Compound, Space group, Case, Functional, Remark, Result
L10 NiCu, -, -, PBE, -, ⟨vF⟩ 2.716 10⁵ m/s
Mo2Ni, Fm-3m, -, WC, doubtful, ⟨vF⟩ 3.528 10⁵ m/s
delta2-molybdenum mononitride, -, -, PBE, doubtful, ⟨vF⟩ 3.463 10⁵ m/s
NbAl, Cmmm, -, rev-vdW-DF2, doubtful, ⟨vF⟩ 5.394 10⁵ m/s
Eu2OTe, R-3m, "+2.4% [11-20] uniaxial strain, lateral dimensions fixed", PBE, -, ⟨vF⟩ 1.388 10⁵ m/s; max. atomic spin moment ms 6.603 μB; E(ε) − E(0) 2.530 meV/atom; axial stress under uniaxial loading (tensile positive) 1.573 GPa
zirconium disulphide (ZrS2), Fm-3m, -, LDA (VWN), -, ⟨vF⟩ 3.439 10⁵ m/s
AuCuSnBi, P3m1, -, PBE, doubtful, ⟨vF⟩ 7.902 10⁵ m/s
AgSb3, Pm-3m, -, PBE, doubtful, ⟨vF⟩ 6.929 10⁵ m/s
Ti2SiGe, P2/m, -3.6% uniaxial deformation along [100], PBE, doubtful, ⟨vF⟩ 3.469 10⁵ m/s
In2AsN, P-4m2, "-3% biaxial strain in the (001) plane, other dimensions held", PBE+D3(BJ), -, ⟨vF⟩ 3.059 10⁵ m/s
Ag3Zn, Pm-3m, keeping the Hg3Zn lattice, PBEsol, doubtful, ⟨vF⟩ 10.43 10⁵ m/s
TlGaBi2, P4/mmm, -, LDA, doubtful, ⟨vF⟩ 6.607 10⁵ m/s
hcp palladium, -, "biaxially strained by +2% in the (10-10) plane, cell otherwise fixed", PBEsol, doubtful, ⟨vF⟩ 2.458 10⁵ m/s
tantalum(III) nitride (TaN), P63mc, -, PBEsol, doubtful, ⟨vF⟩ 3.138 10⁵ m/s
beta′-AgCd, -, -, r²SCAN, doubtful, ⟨vF⟩ 15.10 10⁵ m/s
TlInNP, R3m, -, PBE+D3(BJ), doubtful, ⟨vF⟩ 3.892 10⁵ m/s